At the r²SCAN level, BAs [F-43m] (under [110] uniaxial compressive stress) shows a tensile modulus at low strain of 318 GPa. According to HSE06 ΔSCF on r²SCAN geometries, an In atom (neighbours O at 2.05, 2.11, 2.15 and 2.18 Å; H at 1.77 Å; nearest metal Zn at 3.18 Å; 1.77 Å from the defect) at interstitial H (charge -1; as H on metal; nearest metals In at 1.8 Å, In at 2.0 Å, Zn at 2.5 Å, Zn at 2.7 Å and In at 2.9 Å) in amorphous In-Ga-Zn-O (In:Ga:Zn = 5:1:3) (remark: not checked against measurements; a learned potential made the glass; usually not the lowest form at this charge; without the cell's charged background, about 0.2 eV higher per unit of positive charge) has a XPS chemical shift ΔEb of the In 3d level relative to its mean in the defect-free film of -0.51 eV. At the r²SCAN on HSE06 geometries level, Pt incorporated on the Al sublattice in alpha-Al2O3 (charge 0, spin 1/2, about C1 symmetry, nucleus: O with 3 Al at 1.86 to 2.04 Å and 1 Pt at 2.03 Å, 2.03 Å from the atom with the most spin) (remark: in a test radical the isotropic part was over 25% off the all-electron value) shows a ¹⁷O A_iso of -17.4 MHz and a ¹⁷O dipolar hyperfine coupling T (A∥ = a_iso + 2T) of -3.83 MHz. At the r²SCAN on HSE06 geometries level, C incorporated on the O sublattice neighboring Sr incorporated on the Zr sublattice in monoclinic ZrO2 (charge +1, spin 1/2, on the O site with 3 Zr at a mean 2.09 Å, about C1 symmetry, nucleus: O with 1 C at 1.35 Å, 2 Zr at 2.12 to 2.66 Å and 1 Sr at 2.34 Å, 1.35 Å from the atom with the most spin) (remark: this charge is never the stable one; in a test radical the isotropic part was over 25% off the all-electron value) shows a ¹⁷O A_iso of -21.4 MHz and a ¹⁷O dipolar hyperfine coupling T (A∥ = a_iso + 2T) of -16.6 MHz. According to LAK + Landauer transport, fcc Al Σ5 (310)[001] symmetric tilt grain boundary with Mg segregant (replacing Al, 3.96 solute atoms per nm²) (remark: the same calculation in r2SCAN missed its lab check on pure metals' clean boundaries; may not be converged) has an additional specific resistance due to the solute of 0.12 fΩ m², an AR of 0.471 fΩ m², a mean electron reflection probability of 39.9 % and a Landauer–Büttiker conductance per unit area of 0.8482 ×10¹⁵ S/m². At the HSE level, Sn incorporated on the Ga sublattice neighboring an interstitial F atom in GaN (charge +1, spin 1/2, about C1 symmetry, nucleus: Ga with 4 N at 1.89 to 1.95 Å, 1.89 Å from the atom with the most spin) shows a CQ(⁶⁹Ga) of 18.7 MHz, a quadrupolar asymmetry parameter ηQ of 0.34, a Voronoi atomic spin population ρ of -0.004 electrons, a s-orbital spin population in the atom's PAW sphere of -0.006 electrons, an integrated p spin density inside the atomic PAW sphere of -0.010 electrons and a d-orbital spin population in the atom's PAW sphere of 0.011 electrons. At the rev-vdW-DF2 level, adsorbed Si2H6 on the mixed Ru/Si-terminated (110) surface of CsCl-type RuSi with a precoverage of 13.4 O atoms per nm² (0.97 nm² of surface per periodic cell) (remark: the surface itself rearranges; it may split as it lands; the layer has a lower arrangement that the search missed; may include a further rebuilding of the surface) shows a longest Si-H bond length in the adsorbate of 1.50 Å and a Si-Si bond length of the adsorbed species of 2.35 Å. At the r²SCAN+rVV10 on rescaled rev-vdW-DF2 geometries level, outward diffusion of N at the Si-terminated PtSi(011) surface (axes b < a < c, 1.3 N atoms/nm², from its most stable site up to 2.37 Å deep to that on the surface) (remark: not checked against measurements; a whole plane shifted sideways, so it may depend on the slab's size; the saddle leads to a state with a displaced host atom; not the effective barrier, as the route passes a lower minimum that would trap the atom) shows an energy of the saddle point relative to the starting site, without zero-point energy of 1.55 eV. According to rev-vdW-DF2, a freestanding 2H-phase WSe2 monolayer with one W atom replaced by Ta under 4% in-plane biaxial tension (remark: not checked against measurements) has a formation energy of the neutral defect, referenced to bcc Ta and bcc W of -0.90 eV. At the rev-vdW-DF2 level, SiH3SiHSiH3 on CoSi(100) with mixed Co/Si termination and an iPr-dad precoverage of 0.6 per nm² (1.56 nm² cell, iPr-dad: 1,4-diisopropyl-1,4-diazabutadiene) (remark: this method missed its lab check on clean surfaces) shows an energy of formation from SiH4(g) and H2(g) of -3.62 eV. At the ωB97M(2) with measured sublimation enthalpies level, the reaction Ir(hfac)(CO)2(g) + 5 NH3(g) → Ir(s) + 2 CO2(g) + 5 HCN(g) + 5/2 H2(g) + 6 HF(g) (hfac: hexafluoroacetylacetonate) (remark: the same calculation in ωB97M-V missed its lab check) shows a ΔH_rxn(298 K) of 4.52 eV. At the rev-vdW-DF2 level, solid Ti(C15H39N4Si3)(NHtBu) (C15H39N4Si3 has SMILES C[Si](C)(C)[N-]CCN(CC[N-][Si](C)(C)C)CC[N-][Si](C)(C)C) (molecular crystal, space group Cc, 2 formula units per primitive cell, hypothetical packing copied from the Zr analogue, an ordered model of a disordered crystal) (remark: this method missed its lab check on differences between like compounds) shows a ΔZPE of sublimation of -1.1 kJ mol⁻¹.